Computed values

Fe3SnGe2 [P6/mmm]
functional: r²SCAN
density: 7.62 g/cm3
energy relative to competing phases: 95 meV per atom
cohesive energy: 4.12 eV/atom
total DOS at the Fermi energy: 0.37 per eV per atom

Ga₂SrTe₄ [Cccm, no. 66]
functional: r2SCAN+rVV10
K_0: 28 GPa